Q: What does HSE06-D3(BJ)//r2SCAN+rVV10 give for the reaction Sn-O-H* + ZnEt2 → Sn-O-ZnEt* + C2H6 (next cycle's ligand exchange; following O-H* + SnCl4 → O-SnCl3* + HCl and then O-SnCl3* + H2O → O-SnCl2(OH)* + HCl and then O-SnCl2(OH)* + H2O → O-SnCl(OH)2* + HCl and then O-SnCl(OH)2* + H2O → O-Sn(OH)3* + HCl; the grafted Sn is bonded to one O and one OH of the surface) on OH-terminated α-cristobalite SiO2(101) with 4.9 OH nm⁻² as single silanols (A_cell = 1.63 nm²) (remark: the starting surface has a lower form)?
A: The calculated band gap of the thin slab before the reaction step (surface states included) is 6.18 eV, the E_HOMO (slab, vs. vacuum, before reaction) is -8.82 eV, the vacuum-aligned lowest empty level of the slab before the surface reaction is -2.64 eV, the calculated thin-slab band gap including surface states at the transition state is 4.20 eV, the calculated energy gap of the reacted thin slab including surface states once any gaseous product has left is 4.50 eV and the E_HOMO (slab, vs. vacuum, after reaction, any gas product removed) is -6.94 eV.

Task: estimate the HSE06-D3(BJ)//r2SCAN+rVV10 result for the etch step F2(g) → F (on a further Si and a further Si) + F (on the site's neighbour Si), with the surface's Si-Si parted (the first reaction of F2 near the Si-Si back bond of (*Si)2(*SiH)SiH; biaxially strained by -2%) on H/Si(100)-(2×1) with H-Si-Si-H dimers (A_cell = 1.14 nm²) (remark: its k-points omit Γ, so the gap may be too wide).
Answer: calculated initial thin-slab band gap including surface states 2.11 eV, HOMO level of the slab before the etch step (E_vac = 0) -5.29 eV, LUMO level of the slab before the etch step (E_vac = 0) -3.18 eV and calculated Eg of the thin slab with adsorbed products, surface states included 1.64 eV